We ran DFT (PBE) on Li₂CdCl₄ (lithium cadmium chloride) (P2₁/m) (compare: mixture) and found that its volume in PBE is 23.48 Å³ per atom and its formation energy in PBE is -1.522 eV per atom.